Calculated properties

Within r²SCAN+U, with Gd³⁺ and U = 5 eV, gadolinium orthoaluminate perovskite (Pnma) (U: 5, valence: 3) is found to have a position of the highest filled 4f level by r2SCAN+U of -4.8 eV and a position of the lowest empty 4f level by r2SCAN+U of 7.0 eV.